Li2Pt3Al6 [#164], wavelength: 633, thickness: 10
functional: DFT-PBEsol
yellowness b*: 35
chroma C*: 46
share of sunlight that a flat surface absorbs: 27 %
share of daylight that a film 10 nm thick passes: 77 %
width of the hyperbolic range of photon energy: 0.00 eV

In4Ga3Se3 [#147], wavelength: 633, thickness: 10
functional: r2SCAN+rVV10
yellowness b*: 16
chroma C*: 17
share of sunlight that a flat surface absorbs: 31 %
transmittance of daylight through a film 10 nm thick: 34 %
width of the hyperbolic range of photon energy: 0.33 eV
contrast of the reflectance between polarisations at 633 nm: 33 points

Cd3Si8C8 [#156], wavelength: 633, thickness: 10
functional: DFT-r2SCAN
yellowness b*: 42
chroma C*: 43
share of sunlight that a flat surface absorbs: 46 %
transmittance of daylight through a film 10 nm thick: 59 %
width of the hyperbolic range of photon energy: 0.35 eV
contrast of the reflectance between polarisations at 633 nm: 15 points

Ti2Mo3S10 [#8], wavelength: 633, thickness: 10
functional: DFT-r2SCAN
yellowness b*: -3
chroma C*: 5
share of sunlight that a flat surface absorbs: 68 %
transmittance of daylight through a film 10 nm thick: 44 %
width of the hyperbolic range of photon energy: 0.07 eV
contrast of the reflectance between polarisations at 633 nm: 17 points

Pa14Ni8Cu42Al [#174], wavelength: 633, thickness: 10
functional: DFT-r2SCAN
yellowness b*: 0.00
chroma C*: 1
share of sunlight that a flat surface absorbs: 43 %
transmittance of daylight through a film 10 nm thick: 23 %
width of the hyperbolic range of photon energy: 0.00 eV
contrast of the reflectance between polarisations at 633 nm: 1 points

KBaGe6 [P-6m2], wavelength: 633, thickness: 10
functional: r2SCAN+rVV10
yellowness b*: -3
chroma C*: 5
share of sunlight that a flat surface absorbs: 49 %
transmittance of daylight through a film 10 nm thick: 54 %
width of the hyperbolic range of photon energy: 1.04 eV
contrast of the reflectance between polarisations at 633 nm: 51 points

LuNiSn4 [#63], wavelength: 633, thickness: 10
functional: DFT-PBEsol
yellowness b*: 5
chroma C*: 5
share of sunlight that a flat surface absorbs: 34 %
transmittance of daylight through a film 10 nm thick: 16 %
width of the hyperbolic range of photon energy: 0.00 eV
contrast of the reflectance between polarisations at 633 nm: 4 points

LiMg2In2 [#63], wavelength: 300, thickness: 10
functional: DFT-PBEsol
yellowness b*: 0.00
chroma C*: 0.00
share of sunlight that a flat surface absorbs: 19 %
transmittance of daylight through a film 10 nm thick: 16 %
width of the hyperbolic range of photon energy: 0.00 eV
contrast of the reflectance between polarisations at 300 nm: 2 points

Cu2ZnGa [#62], wavelength: 633, thickness: 10
functional: DFT-r2SCAN
yellowness b*: -5
chroma C*: 7
share of sunlight that a flat surface absorbs: 27 %
transmittance of daylight through a film 10 nm thick: 17 %
width of the hyperbolic range of photon energy: 0.00 eV
contrast of the reflectance between polarisations at 633 nm: 7 points

CaNiGe [#62], wavelength: 350, thickness: 10
functional: DFT-PBEsol
yellowness b*: -1
chroma C*: 3
share of sunlight that a flat surface absorbs: 45 %
transmittance of daylight through a film 10 nm thick: 34 %
width of the hyperbolic range of photon energy: 0.00 eV
contrast of the reflectance between polarisations at 350 nm: 3 points

Lu2Ir2Al [#71], wavelength: 633, thickness: 10
functional: r2SCAN+rVV10
yellowness b*: 6
chroma C*: 7
share of sunlight that a flat surface absorbs: 46 %
transmittance of daylight through a film 10 nm thick: 37 %
width of the hyperbolic range of photon energy: 0.00 eV
contrast of the reflectance between polarisations at 633 nm: 25 points

LiZnGa [#44], wavelength: 300, thickness: 10
functional: DFT-PBEsol
yellowness b*: 1
chroma C*: 1
share of sunlight that a flat surface absorbs: 27 %
transmittance of daylight through a film 10 nm thick: 16 %
width of the hyperbolic range of photon energy: 0.00 eV
contrast of the reflectance between polarisations at 300 nm: 10 points

ordered Ta0.5Nb0.5S3 [#6], wavelength: 633, thickness: 10
functional: DFT-r2SCAN
yellowness b*: -2
chroma C*: 11
share of sunlight that a flat surface absorbs: 62 %
transmittance of daylight through a film 10 nm thick: 75 %
width of the hyperbolic range of photon energy: 0.87 eV
contrast of the reflectance between polarisations at 633 nm: 23 points

Na3Cu4Se4 [P2/m], wavelength: 633, thickness: 10
functional: DFT-PBEsol
yellowness b*: -1
chroma C*: 3
share of sunlight that a flat surface absorbs: 69 %
transmittance of daylight through a film 10 nm thick: 66 %
width of the hyperbolic range of photon energy: 1.13 eV
contrast of the reflectance between polarisations at 633 nm: 1 points

Li5BaHg2 [R-3m], wavelength: 555, thickness: 10
functional: DFT-r2SCAN
yellowness b*: 11
chroma C*: 13
share of sunlight that a flat surface absorbs: 25 %
transmittance of daylight through a film 10 nm thick: 49 %
width of the hyperbolic range of photon energy: 0.00 eV
contrast of the reflectance between polarisations at 555 nm: 5 points

SrRu2Sn2 [I4/mmm], wavelength: 633, thickness: 10
functional: DFT-PBEsol
yellowness b*: 1
chroma C*: 1
share of sunlight that a flat surface absorbs: 50 %
transmittance of daylight through a film 10 nm thick: 29 %
width of the hyperbolic range of photon energy: 0.00 eV
contrast of the reflectance between polarisations at 633 nm: 14 points